First-principles data

Calculations on V substituting for Ge at an intrinsic stacking fault (ISF) on (111) in Ge (Fd$\bar{3}$m, cubic) (+1 charge state, referenced to the corresponding site in the bulk) with HSE06 on r2SCAN geometries (VASP) (remark: not checked against measurements; the charge may not stay on the guest) yield a segregation energy in a hexagonally stacked layer 0.4 Å from the fault centre of -0.048 eV, a segregation energy in a hexagonally stacked layer 2.9 Å from the fault centre of -0.025 eV and a relative energy of the site with local cubic stacking at a distance of 3.7 Å from the middle of the fault of -0.039 eV.

Calculations on Sn substituting for Ga at an extrinsic stacking fault (ESF) on (111) in AsGa (F$\bar{4}$3m, cubic) (+1 charge state, referenced to the corresponding bulk site on the energetically favored side of the polar fault) with r2SCAN (VASP) (remark: not checked against measurements; uncertain by about 0.005 eV from the potential step across the fault) yield an E$_{site}$ (cubic stacking, 1.2 Å from the fault midplane toward the anion face) of -0.012 eV, a relative energy of the site with local hexagonal stacking 2.0 Å from the fault midplane on the cation-face side of -0.029 eV, a relative defect energy ΔE at a hexagonal (h) site 4.5 Å from the fault mid-plane towards the anion-polar face of -0.026 eV, an E$_{seg}$ (cubic stacking, 5.3 Å from the fault midplane toward the cation face) of -0.014 eV and an E$_{seg}$ (cubic stacking, 8.6 Å from the fault midplane toward the cation face) of -0.001 eV.

Calculations on an interstitial Cu atom at the (4,4) 4SSF on (0001) in CSi (P6$_3$mc, hexagonal) (4H, Zhdanov symbol read toward the Si-face, q = +1, referenced to its lowest-energy site in bulk on the low-energy side of the polar stacking fault) with HSE06 on r2SCAN geometries (VASP) (remark: not checked against measurements; uncertain by about 0.01 eV from the potential step across the fault) yield a defect site energy at a distance of 2.2 Å from the central plane of the fault in the anion-face direction (coordination: 4 C) of 0.108 eV and a defect site energy at a distance of 4.7 Å from the central plane of the fault in the anion-face direction (coordination: 4 C) of 0.051 eV.

With r2SCAN (VASP), we obtain for Li interstitial at the (111) ISF in GaP (F$\bar{4}$3m, cubic) (q = +1, with respect to the lowest-energy bulk site on the polar fault's low-energy side) (remark: not checked against measurements; uncertain by about 0.005 eV from the potential step across the fault) a site energy E$_{site}$ for a position adjacent to 4 Ga and 6 P, offset 10.7 Å from the middle of the fault toward the cation-polar face of 0.235 eV.

Calculations on interstitial H atom at a coherent twin interface on the (111) plane of Si (Fd$\bar{3}$m, cubic) (q = +1, with respect to the lowest-energy site in the bulk) with PBEsol on rescaled r2SCAN geometries (VASP) (remark: not checked against measurements) yield a relative energy of the site adjacent to 2 silicon atoms at a distance of 0.0 Å from the middle of the fault of -0.054 eV.